First-principles data

AgAuSe (space group P21) by r²SCAN+rVV10 → vibrational free energy (50 K) 18 meV/atom, vibrational free energy (100 K) 9 meV/atom, vibrational free energy (200 K) -22 meV/atom, vibrational free energy (298 K) -66 meV/atom, vibrational free energy (600 K) -242 meV/atom, vibrational free energy (1000 K) -537 meV/atom